First-principles data

BaSeBr [Immm, #71], using the BaSeI cell parameters by PBEsol (remark: without LO-TO splitting) → highest phonon wavenumber at q = 0 (without LO–TO splitting) 281 1/cm
ordered Cd0.4Hg0.6S0.2Te0.8 [Cm, #8], under uniaxial strain of -2.4% in the [010] direction by N12 (remark: without LO-TO splitting) → highest phonon wavenumber at q = 0 (without LO–TO splitting) 249 1/cm
Ag8Al [I4/mmm, #139] by SevenNet-l3i5 (machine-learned potential) (remark: without LO-TO splitting) → highest phonon wavenumber at q = 0 (without LO–TO splitting) 165 1/cm
LiFeF6 [R-3, #148], +1.8% [0001]/[11-20] shear strain by PET-OMat-S (machine-learned potential) (remark: without LO-TO splitting) → highest phonon wavenumber at q = 0 (without LO–TO splitting) 612 1/cm
Ti6N [P-31m, #162], (0001) plane strained biaxially by +0.5% by GFN1-xTB (tight binding) (remark: without LO-TO splitting) → highest phonon wavenumber at q = 0 (without LO–TO splitting) 326 1/cm
ScZrRuCo [P4mm, #99], (100) plane strained biaxially by -2.4% by r2SCAN (remark: without LO-TO splitting) → highest phonon wavenumber at q = 0 (without LO–TO splitting) 328 1/cm
AgCuHgSiSe4 [I-4, #82] by PET-OMat-S (machine-learned potential) (remark: without LO-TO splitting) → highest phonon wavenumber at q = 0 (without LO–TO splitting) 378 1/cm
TiMo3S2Se6 [P3m1, #156] by r²SCAN+D3(BJ) (remark: without LO-TO splitting) → highest phonon wavenumber at q = 0 (without LO–TO splitting) 431 1/cm
Cd3BeSe4 [R3m, #160] by r2SCAN (remark: without LO-TO splitting) → highest phonon wavenumber at q = 0 (without LO–TO splitting) 527 1/cm
LiRbHgTe [F-43m, #216] by PBEsol (remark: without LO-TO splitting) → highest phonon wavenumber at q = 0 (without LO–TO splitting) 123 1/cm
ZrTi2O6 [Cm, #8] by r2SCAN (remark: without LO-TO splitting) → highest phonon wavenumber at q = 0 (without LO–TO splitting) 807 1/cm
ordered Cd0.75Zn0.25S0.75Te0.25 [Pm, #6], (010) plane strained biaxially by +0.5% by MACE-MPA-0+D3(BJ) (machine-learned potential) (remark: without LO-TO splitting) → highest phonon wavenumber at q = 0 (without LO–TO splitting) 282 1/cm